Calculated properties

Calculations on orthorhombic ZrVW intermetallic in Imma (+2.4% biaxial (010) strain at constant perpendicular cell length) with GGA-PBE yield a mean NN distance of 2.833 Å, a shortest Zr–X distance (X in the first shell) of 3.139 Å and a maximum first-shell Zr–neighbour separation r_max of 3.324 Å. Calculations on orthorhombic SiGe in Pmm2 (-1.5% equibiaxial strain in (001)) with GGA-PBE yield a strain energy of 4.664 meV/atom and a mean in-plane normal stress in the tension-positive convention of -2.308 GPa.